{"compound": "polar orthorhombic (Pca21) HfO2 with Fe on 18.8% of the cation sites and compensating vacancies on 4.69% of the O sites", "system": "stress-free, one quasi-random Hf26Fe6O61 cell, single domain, axis 1 the long one and 3 along the polarization as counted from fluorite", "method": "HSE06", "remark": "not checked against measurements", "elastic stiffness C11 [GPa]": 261, "elastic stiffness C22 [GPa]": 358, "elastic stiffness C33 [GPa]": 361, "elastic stiffness C23 [GPa]": 109, "elastic stiffness C13 [GPa]": 66, "elastic stiffness C12 [GPa]": 95}
{"compound": "RuO4 on O-precovered Ru(10-15) (8.9 O/nm²)", "system": "1.35 nm² cell", "method": "optB88-vdW//rev-vdW-DF2", "remark": "the same calculation in rev-vdW-DF2 missed its lab check on clean surfaces; the layer rearranges into a higher form than its reference, and a lower one may exist; the search may have missed a lower arrangement of the layer", "Ead (negative = bound) [eV]": -3.78}
{"compound": "Si dangling bond (backed by two O and one Ge) near the interface of SiO2 on Ge(001)", "system": "1.1 Å into the amorphous SiO2 from interface 2, total charge +1, reaction: Si-H + H on an anion → bare Si + H2", "method": "r2SCAN", "remark": "one path at one site in one model; the bonds that change differ from those named; the reactants have a lower arrangement; the same calculation in HSE06 missed its lab check", "initial-state energy relative to the isolated neutral dangling bond, gas-phase H2 and a hole at the Ge valence-band maximum [eV]": -0.34}
{"compound": "amorphous In-Zn-O with In:Zn = 1:1", "system": "O atom (bonded to 1 In and 2 Zn; 3.90 Å from the defect) at interstitial H (charge +1; as a hydroxyl; nearest metals In at 2.5 Å, In at 2.7 Å, In at 2.7 Å, Zn at 2.8 Å and Zn at 2.9 Å)", "method": "r2SCAN", "remark": "such values missed their lab check; a learned potential made the glass; includes a lasting rearrangement of the glass; the sign means little, as η is near 1", "nuclear quadrupole coupling constant C_Q of ¹⁷O [MHz]": 3.02, "asymmetry parameter of the nuclear quadrupole interaction": 0.92}
{"compound": "beta-silicon nitride", "system": "iridium in an interstitial position (Ir_i), net spin 1 μB at charge 0 and 0 μB at charge -1", "method": "HSE06 + one-dimensional multiphonon theory", "remark": "the carrier changes its orbital on the way; from an extrapolated curve; other routes probably dominate; such values missed their lab check badly, and real capture can be far faster", "direct multiphonon-emission cross section for valence-band hole capture at 300 K, q = -1 [cm²]": 4.7e-20, "direct multiphonon-emission cross section for valence-band hole capture at 150 K, q = -1 [cm²]": 1.2e-20, "direct multiphonon-emission cross section for valence-band hole capture at 450 K, q = -1 [cm²]": 2e-19, "hole capture coefficient Cp at 300 K by direct multiphonon capture, initial charge state -1 [cm³/s]": 5.4e-13, "thermal activation energy of σp near 300 K, hole capture by the defect in charge state -1 [eV]": 0.08}
{"compound": "gaseous Ru(acac)2(CO)2", "system": "name: bis(acetylacetonato)dicarbonylruthenium", "method": "ωB97M-V//ωB97X-D3(BJ)", "Ru 4d character of the orbital vacated on vertical ionization [%]": 40, "O 2p character of the orbital vacated on vertical ionization [%]": 33, "C 2p character of the orbital vacated on vertical ionization [%]": 24, "RMS radius of the vertically ionized orbital [Å]": 2.2}
{"compound": "B-doped silica glass with B/Si = 4/15 (simulated as Si30B8O72)", "system": "reaction B-O + H2O → B-OH + H-O of one molecule with one B-O bond, mean over 3 typical bonds", "method": "PBE0-D3(BJ) on r2SCAN+rVV10 geometries", "remark": "barely checked against measurements; the glass is a bond-switching model; probably about 0.2 eV too low, to judge by coupled cluster on molecules", "transition-state energy relative to the gas-phase molecule and pristine glass [eV]": 0.74, "Ea (from the molecule's lowest state next to the bond) [eV]": 1.19}
{"compound": "amorphous In-Ga-Zn oxide (In:Ga:Zn = 1:1:2)", "system": "O atom (bonded to 1 In, 1 Ga and 1 Zn at 1.87 to 2.10 Å), defect-free, quenched sample 6", "method": "r2SCAN", "remark": "such values missed their lab check; a learned potential made the glass; the sign means little, as η is near 1", "nuclear quadrupole coupling constant C_Q of ¹⁷O [MHz]": -4.41, "asymmetry parameter of the nuclear quadrupole interaction": 0.92}
{"compound": "amorphous In-Ga oxide (In:Ga = 1:2)", "system": "O atom (bonded to 1 In and 2 Ga; 3.34 Å from the defect) at interstitial H (charge +1; as a hydroxyl; nearest metals Ga at 2.4 Å, Ga at 2.5 Å, In at 2.6 Å, In at 2.9 Å and In at 3.1 Å)", "method": "HSE06 on r2SCAN geometries", "remark": "such values missed their lab check; a learned potential made the glass", "nuclear quadrupole coupling constant C_Q of ¹⁷O [MHz]": 5.18}
{"compound": "the aqueous cleavage of the Si-O bond of Si(OSiH3)F2-OSiH3 (a cluster model of SiO2) by water", "system": "3 further explicit waters, in pure water, associative path", "method": "r2SCAN-D4/SMD//B3LYP-D4", "remark": "this method missed its lab check; in ωB97M-V/SMD it lies below a neighboring minimum, so is no barrier from that side", "Gibbs free energy of the second transition state (H transfer) relative to the separated reactants at 25 °C [kJ/mol]": 17.6}
{"compound": "clean Cu(111)", "system": "reaction [C2F3O2]* + HfCp(NMe2)3 → NMe2* + [C2F3O2]Hf(C5H5)(NMe2)2* (HfCp(NMe2)3 = (cyclopentadienyl)tris(dimethylamido)hafnium) at a full inhibitor layer of CF3COOH (bound by CF3COOH → C2O2F3* + ½ H2; 6.1 per nm²), less one molecule per cell,, 1.48 nm² cell, gas at 10 Pa", "method": "transition-state theory on rev-vdW-DF2//r2SCAN+rVV10", "remark": "not checked against measurements; from a constrained structure, not a true saddle; the adsorbed precursor is ionized, so this holds only at about one per cell; with estimated vibrations", "log10 k_fwd (k_fwd in s⁻¹, adsorbed reactant) at 250 °C": -7.1}
{"compound": "isolated neutral Mg–Ga atom pair", "system": "lowest electronic state found, head-on collision, by centre-of-mass energy", "method": "scalar-relativistic r2SCAN", "remark": "not checked against measurements", "minimum approach distance at an energy of 1000 eV [Å]": 0.4508, "minimum approach distance at an energy of 3000 eV [Å]": 0.2982}
{"compound": "H-covered Si(111) surface, apart from the reacting sites", "system": "reaction GeH4(g) → GeH3* + H* (dissociative adsorption) at two neighbouring top atoms (bare Si and bare Si), 1.15 nm² cell", "method": "RPBE//r2SCAN+rVV10", "remark": "r2SCAN+rVV10 missed its lab check on barriers", "activation barrier from the adsorbed state [eV]": 0.12, "transition state energy with respect to the isolated reactants [eV]": 0.14, "reverse activation barrier Ea(rev) [eV]": 2.31}
{"compound": "dissociation of adsorbed C2H5 to adsorbed CH3 and CH2 on Si-terminated TiSi(210) (lattice constants b < c < a)", "method": "RPBE//rev-vdW-DF2", "remark": "not checked against measurements", "ΔE_rxn (species adsorbed separately) [eV]": 0.34}
{"compound": "a single Cu adatom on Rh(111) under 3% of biaxial tension", "method": "RPBE", "remark": "the same calculation in r2SCAN+rVV10 missed its lab check on metal adatoms; the program warned about an electronic state", "adsorption energy relative to the free atom (negative = bound) [eV]": -2.610}
{"compound": "gaseous AlCl3(OH2)", "system": "name: aquatrichloroaluminium", "method": "ωB97M-V without VV10//ωB97X-D3(BJ)", "remark": "not checked against measurements", "mean static electronic polarisability [Å^3]": 10.6}